PBE+D3(BJ) gives Bi5AsSe3Te3 (P3m1, #156) (+3% biaxial strain in the (0001) plane) a lattice strain Δd/d0 of the (0001) planes of -3.365 %.

rev-vdW-DF2 gives h-BN (-2.4% biaxial strain in the (0001) plane) a lattice strain Δd/d0 of the (0001) planes of -0.439 %.

DFT-PBEsol gives Ru2ZrBa3O9 (P6_3/mmc, #194) (-1.2% biaxial strain in the (0001) plane) a lattice strain Δd/d0 of the (0001) planes of 0.858 %.

PBE+D3(BJ) gives InGa3Se3S (P3m1) (-0.8% biaxial strain in the (0001) plane) a lattice strain Δd/d0 of the (0001) planes of 0.537 %.

DFT (r2SCAN) gives Hf2Zr2C3N (R-3m) (-1% biaxial strain in the (0001) plane) a lattice strain Δd/d0 of the (0001) planes of 0.500 %.

PBE+D3(BJ) gives NbSbBr (P3m1, #156) (-0.5% biaxial strain in the (0001) plane) a lattice strain Δd/d0 of the (0001) planes of 0.259 %.

DFT-PBEsol gives BaSrMn2O6 (P63/mmc) (+2% biaxial strain in the (0001) plane) (remark: not the ground state) a lattice strain Δd/d0 of the (0001) planes of -0.987 %.

DFT-PBE gives In7P5As2 (R3m, #160) (+1% biaxial strain in the (0001) plane) a lattice strain Δd/d0 of the (0001) planes of -0.544 %.

PBE+D3(BJ) predicts that NbMoS2Se2 (P3m1) (-2.4% biaxial strain in the (0001) plane) has a lattice strain Δd/d0 of the (0001) planes of 0.954 %.

DFT-PBE gives ordered AlAs0.5Sb0.5 (R3m, #160) (+1.5% biaxial strain in the (0001) plane) a lattice strain Δd/d0 of the (0001) planes of -0.721 %.

DFT-PBEsol gives hcp Co (-1.2% biaxial strain in the (0001) plane) a lattice strain Δd/d0 of the (0001) planes of 0.675 %.

DFT-PBEsol gives GeSi5 (P3m1, #156) (+2.25% biaxial strain in the (0001) plane) a lattice strain Δd/d0 of the (0001) planes of -0.923 %.

r²SCAN+rVV10 gives ordered W0.25Mo0.75Se0.5Te1.5 (P3m1, #156) (-2.4% biaxial strain in the (0001) plane) a lattice strain Δd/d0 of the (0001) planes of 1.233 %.

DFT-PBE gives Sb2FeGaO6 (R3, #146) (-1.5% biaxial strain in the (0001) plane) a lattice strain Δd/d0 of the (0001) planes of 0.095 %.

DFT-PBE predicts that TaLaBa2O6 (R-3, #148) (+4.5% biaxial strain in the (0001) plane) has a lattice strain Δd/d0 of the (0001) planes of -3.316 %.

DFT (r2SCAN) gives MnTiO3 (R3c) (+3% biaxial strain in the (0001) plane) a lattice strain Δd/d0 of the (0001) planes of -2.563 %.

DFT-PBE predicts that Cd4RbAs3 (R-3m, #166) (+1% biaxial strain in the (0001) plane) has a lattice strain Δd/d0 of the (0001) planes of -0.713 %.

DFT-PBEsol gives CrMoCN (P3m1) (-1% biaxial strain in the (0001) plane) a lattice strain Δd/d0 of the (0001) planes of 1.022 %.

DFT-PBEsol predicts that ordered CdS0.5Se0.5 (R3m, #160) (+1% biaxial strain in the (0001) plane) has a lattice strain Δd/d0 of the (0001) planes of -0.894 %.

PBE+D3(BJ) predicts that Pb2TiS6 (P-3m1, #164) (-1.5% biaxial strain in the (0001) plane) has a lattice strain Δd/d0 of the (0001) planes of 1.421 %.

DFT-PBE gives La2Be3P4 (P-6m2, #187) (-0.75% biaxial strain in the (0001) plane) a lattice strain Δd/d0 of the (0001) planes of 0.367 %.

DFT-PBE predicts that ordered Si0.5Ge0.25Sn0.25 (P3m1, #156) (-1% biaxial strain in the (0001) plane) has a lattice strain Δd/d0 of the (0001) planes of 0.343 %.

PBE+D3(BJ) predicts that MoSSe (P-6m2, #187) (+3% biaxial strain in the (0001) plane) has a lattice strain Δd/d0 of the (0001) planes of -1.053 %.

rev-vdW-DF2 predicts that FeMnBr6 (R3, #146) (+2.4% biaxial strain in the (0001) plane) has a lattice strain Δd/d0 of the (0001) planes of -1.046 %.